DFT results

Ca3Mg2Sn4 (C2/m) was studied in r2SCAN meta-GGA, where its elastic stiffness C44 equals 20.8 GPa, its elastic stiffness C55 equals 25.2 GPa, its elastic stiffness C66 equals 35.7 GPa, its elastic stiffness C15 equals 2.5 GPa, its elastic stiffness C25 equals -4.6 GPa and its elastic stiffness C35 equals -1.5 GPa.
Sc5HfRh4 (P4/mmm) was studied in r2SCAN meta-GGA, where its elastic stiffness C11 equals 211 GPa, its elastic stiffness C12 equals 89.3 GPa, its elastic stiffness C13 equals 88.6 GPa, its elastic stiffness C33 equals 172 GPa, its elastic stiffness C44 equals 55.7 GPa and its elastic stiffness C66 equals 48.6 GPa.
Within r2SCAN+U, BaV(AsO4)2 (No. 12) is found to have an elastic stiffness C44 of 43.0 GPa, an elastic stiffness C55 of 39.2 GPa, an elastic stiffness C66 of 44.5 GPa, an elastic stiffness C15 of -18.6 GPa, an elastic stiffness C25 of -12.5 GPa and an elastic stiffness C35 of -12.1 GPa.
Nb3WSe8 (Cm) was studied in r2SCAN+rVV10, where its elastic stiffness C44 equals 55.0 GPa, its elastic stiffness C55 equals 15.4 GPa, its elastic stiffness C66 equals 14.8 GPa, its elastic stiffness C15 equals 1.2 GPa, its elastic stiffness C25 equals -8.9 GPa and its elastic stiffness C35 equals -15.5 GPa.
BaMnCuAs2 (I-4m2) was studied in r2SCAN meta-GGA, where its elastic stiffness C11 equals 117 GPa, its elastic stiffness C12 equals 22.4 GPa, its elastic stiffness C13 equals 43.9 GPa, its elastic stiffness C33 equals 71.6 GPa, its elastic stiffness C44 equals 31.8 GPa and its elastic stiffness C66 equals 30.3 GPa.
Within r2SCAN meta-GGA, Y2Pd3Al5 (No. 72) is found to have an elastic stiffness C11 of 173 GPa, an elastic stiffness C12 of 89.6 GPa, an elastic stiffness C13 of 64.2 GPa, an elastic stiffness C22 of 159 GPa, an elastic stiffness C23 of 86.6 GPa and an elastic stiffness C33 of 164 GPa.
Within r2SCAN meta-GGA, Y3Sc2S7 (No. 8) is found to have an elastic stiffness C46 of -3.4 GPa.
LiLa2MoO6 (P21/c) was studied in r2SCAN+U, where its elastic stiffness C11 equals 198 GPa, its elastic stiffness C12 equals 70.5 GPa, its elastic stiffness C13 equals 83.3 GPa, its elastic stiffness C22 equals 118 GPa, its elastic stiffness C23 equals 72.5 GPa and its elastic stiffness C33 equals 178 GPa.
Y6Ge3TeSe2 (No. 12) was studied in r2SCAN+rVV10, where its elastic stiffness C44 equals 67.9 GPa, its elastic stiffness C55 equals 41.6 GPa, its elastic stiffness C66 equals 35.7 GPa, its elastic stiffness C15 equals 14.1 GPa, its elastic stiffness C25 equals -5.9 GPa and its elastic stiffness C35 equals -7.3 GPa.
K2CdSb(SH)S3 (No. 2) was studied in r2SCAN+rVV10, where its elastic stiffness C11 equals 49.4 GPa, its elastic stiffness C12 equals 11.8 GPa, its elastic stiffness C13 equals 12.9 GPa, its elastic stiffness C22 equals 37.2 GPa, its elastic stiffness C23 equals 14.2 GPa and its elastic stiffness C33 equals 44.7 GPa.
Within r2SCAN+rVV10, AsTeSe3 (No. 11) is found to have an elastic stiffness C46 of -5.7 GPa.
La2(CN2)3 (No. 12) was studied in r2SCAN meta-GGA, where its elastic stiffness C46 equals -0.3 GPa.
Y2PdSn4 (No. 38) was studied in r2SCAN meta-GGA, where its elastic stiffness C44 equals 28.9 GPa, its elastic stiffness C55 equals 34.6 GPa and its elastic stiffness C66 equals 44.3 GPa.
Within r2SCAN meta-GGA, SrSi6N8 (No. 44) is found to have an elastic stiffness C11 of 280 GPa, an elastic stiffness C12 of 98.6 GPa, an elastic stiffness C13 of 65.3 GPa, an elastic stiffness C22 of 323 GPa, an elastic stiffness C23 of 75.3 GPa and an elastic stiffness C33 of 383 GPa.
Within r2SCAN meta-GGA, Pd3AuSb6Te2 (No. 148) is found to have an elastic stiffness C11 of 132 GPa, an elastic stiffness C12 of 59.8 GPa, an elastic stiffness C13 of 71.7 GPa, an elastic stiffness C33 of 122 GPa, an elastic stiffness C44 of 45.3 GPa and an elastic stiffness C14 of 9.6 GPa.
Within r2SCAN+U+rVV10, Ni(NH3)2Br2 (C2/m) is found to have an elastic stiffness C11 of 31.6 GPa, an elastic stiffness C12 of 19.4 GPa, an elastic stiffness C13 of 14.6 GPa, an elastic stiffness C22 of 28.8 GPa, an elastic stiffness C23 of 15.4 GPa and an elastic stiffness C33 of 53.0 GPa.
Within r2SCAN meta-GGA, Nb5O9 (No. 2) is found to have an elastic stiffness C24 of 9.5 GPa, an elastic stiffness C25 of 6.4 GPa, an elastic stiffness C26 of 29.8 GPa, an elastic stiffness C34 of -10.6 GPa, an elastic stiffness C35 of -16.4 GPa and an elastic stiffness C36 of -17.3 GPa.
CsIn5S8 (No. 12) was studied in r2SCAN meta-GGA, where its elastic stiffness C44 equals 15.6 GPa, its elastic stiffness C55 equals 13.4 GPa, its elastic stiffness C66 equals 1.0 GPa, its elastic stiffness C15 equals -1.7 GPa, its elastic stiffness C25 equals 2.5 GPa and its elastic stiffness C35 equals 4.0 GPa.
Within r2SCAN meta-GGA, MgAu2Ga2 (No. 194) is found to have an elastic stiffness C11 of 104 GPa, an elastic stiffness C12 of 82.4 GPa, an elastic stiffness C13 of 73.4 GPa, an elastic stiffness C33 of 120 GPa and an elastic stiffness C44 of 3.9 GPa.
Within r2SCAN meta-GGA, Sc4CuAl3 (No. 123) is found to have an elastic stiffness C11 of 127 GPa, an elastic stiffness C12 of 50.9 GPa, an elastic stiffness C13 of 76.6 GPa, an elastic stiffness C33 of 94.3 GPa, an elastic stiffness C44 of 83.9 GPa and an elastic stiffness C66 of 77.6 GPa.
Within r2SCAN meta-GGA, β-Zn3As2O6 is found to have an elastic stiffness C11 of 43.2 GPa, an elastic stiffness C12 of 17.7 GPa, an elastic stiffness C13 of 20.7 GPa, an elastic stiffness C22 of 84.5 GPa, an elastic stiffness C23 of 22.5 GPa and an elastic stiffness C33 of 57.9 GPa.
MnIn2O4 (No. 227) was studied in r2SCAN+U, where its elastic stiffness C11 equals 205 GPa, its elastic stiffness C12 equals 122 GPa and its elastic stiffness C44 equals 66.8 GPa.
CrWO4 (No. 65) was studied in r2SCAN+U, where its elastic stiffness C11 equals 554 GPa, its elastic stiffness C12 equals 32.8 GPa, its elastic stiffness C13 equals 150 GPa, its elastic stiffness C22 equals 443 GPa, its elastic stiffness C23 equals 188 GPa and its elastic stiffness C33 equals 494 GPa.
Sc8FeCu2 (No. 12) was studied in r2SCAN meta-GGA, where its elastic stiffness C44 equals 43.9 GPa, its elastic stiffness C55 equals 28.5 GPa, its elastic stiffness C66 equals 49.6 GPa, its elastic stiffness C15 equals 0.0 GPa, its elastic stiffness C25 equals 2.2 GPa and its elastic stiffness C35 equals -4.8 GPa.